Simulation summary

hexagonal CoNi₇ in P6̄m2 / GGA-PBEsol / theoretical band gap 0.00 eV